First-principles data

| Formula | Case | Method | Remark | Stable charge across the gap of Si0.75Ge0.25 [e] |
|---|---|---|---|---|
| In on Si's site with added H near the interface of pseudomorphic Si0.75Ge0.25 on Si(001) | 3.4 Å into the Si0.75Ge0.25 from interface 1 | HISS | one site in one model; shallow levels aren't counted | 0.00 |
| an O vacancy with added 2 H near the interface of HfO2/SiO2 on Si0.75Ge0.25(001) strained to Si | 0.9 Å into the amorphous SiO2 from interface 1, the upper (001) face of Si0.75Ge0.25 against SiO2 | DFT-HSE06 | one site in one model; shallow levels aren't counted | 0.00 |
| Si dangling bond (backed by three O) with Al in place of the Si near the interface of SiO2 on Si0.75Ge0.25(001) strained to Si | 3.6 Å into the amorphous SiO2 from interface 2 | DFT-r2SCAN | one site in one model; shallow levels aren't counted | 0.00 |